[HSE06] wurtzite BeO [P63mc], In migration by the vacancy mechanism, path: the lowest for long-range travel within one plane, on Be's site, paired with a vacancy of Be, charge -1 (remark: a rival form or path lies close; not checked against measurements): pressure derivative of the migration barrier, dE_m/dP = 3.0 Å³, biaxial strain sensitivity of the activation energy for migration, (001) plane, tension positive = -107 meV/%, lowest (signed) strain coefficient of the migration energy among orientations, under uniaxial tension along [100] = -84 meV/%, largest (most positive) strain coefficient of the migration energy among orientations, under uniaxial tension along [100] = -8 meV/%
[r2SCAN] CuAu-type InGaAs2, Pt_i migration, an ordered alloy, path: the lowest for long-range travel, charge 0 (remark: a rival form or path lies close; not checked against measurements): pressure derivative of the migration barrier, dE_m/dP = -0.8 Å³, biaxial strain sensitivity of the activation energy for migration, (001) plane, tension positive = 13 meV/%, min. dE_m/dε over orientations (uniaxial stress ∥ [100], tetragonal cell, tensile ε > 0) = -31 meV/%, upper limit over orientations of the change in hopping barrier per unit tensile strain, uniaxially stressed along [100] of the tetragonal cell = 43 meV/%